Calculated properties

According to r2SCAN, intermetallic Zr3IrGa3 (Cmcm) has a formation energy from the elements of -0.74 eV/atom.
According to r2SCAN+U, CaCu3Cr2Sb2O12 (Pn-3) has a formation energy from the elements of -1.81 eV/atom.
According to r2SCAN, intermetallic Ca7Y (Fm-3m) has a formation energy from the elements of 0.05 eV/atom.
According to r2SCAN+U, Li2FeIn(P2O7)2 (P1) has a formation energy from the elements of -2.42 eV/atom.